DFT results

Q: What does RPBE//r2SCAN+rVV10 give for the etch step *NbCl3 + *Cl → NbCl4(g) (the Nb is an adatom, and takes Cl from the terrace) on Nb(110) with 4.9 Cl/nm² on the terrace (A = 1.23 nm² per surface cell) (remark: not checked against measurements)?
A: The kinetic barrier is 0.78 eV and the reverse activation barrier relative to the adsorbed products is 0.35 eV.

Q: What does rev-vdW-DF2//r2SCAN+rVV10 give for the reaction O-AlMe2* + N2H4 → O-AlMe(NHNH2)* + CH4 (co-reactant's ligand exchange; following O-H* + AlMe3 → O-AlMe2* + CH4; the grafted Al is bonded to one O and one OH of the surface) on low-cristobalite SiO2(101) with 4.9 single silanol groups per square nanometre (lateral cell area of 1.63 nm²) (remark: r2SCAN+rVV10 missed its lab check on barriers)?
A: The barrier height referenced to the adsorbed state is 0.80 eV, the ΔE‡ measured from the infinitely separated reactants is -0.27 eV and the Ea,rev (from adsorbed products) is 0.45 eV.

Q: What does HSE06-D3(BJ)//r2SCAN+rVV10 give for the reaction Ru(PhEt)(Et-chd) → Ru(PhEt)* + Et-chd (Ru(PhEt)(Et-chd) = (1-ethyl-1,4-cyclohexadiene)(ethylbenzene)ruthenium) at a full inhibitor layer of acetic acid (bound by AcOH + NH2* → C2H3O2* + NH3; 4.3 per nm²), less one molecule per cell, on a-Si3N4 slab terminated by NH2 (4.3 nm⁻²) and NH (4.3 nm⁻²) (slab cell with a surface area of 1.16 nm²) (remark: not checked against measurements; crowded by its periodic images; from a constrained structure, not a true saddle; its edge-sharing tetrahedra may be unusually reactive; one patch of a glass that a learned potential made; the slab has a lower form)?
A: The surface reaction barrier starting from the adsorbed state is 1.90 eV.

Task: estimate the RPBE//r2SCAN+rVV10 result for the reaction C5HF6O2* + H2 → Hhfac + H* at a full inhibitor layer of hexafluoroacetylacetone (enol) (bound by Hhfac → C5HO2F6* + ½ H2; 2.0 per nm²) on clean W(110) (slab cell with a surface area of 1.48 nm²) (remark: r2SCAN+rVV10 missed its lab check on layers' densities and losses; the adsorbed molecule has a nearly broken bond).
Answer: surface reaction barrier starting from the adsorbed state 1.24 eV